Simulation summary

amorphous InGaZnO4 (cooled at 3 K/ps), Zn atom (bonded to 5 O at 2.00 to 2.12 Å), defect-free, quenched sample 1; DFT (r2SCAN) (remark: such values missed their lab check; a learned potential made the glass; the sign means little, as η is near 1); C_Q(⁶⁷Zn): -13.9 MHz; electric field gradient asymmetry parameter: 0.99